Simulation summary

We ran PBEsol on Cd₇BeS₇Se (R3m, rhombohedral) and found that its formation energy is -0.6 eV/atom.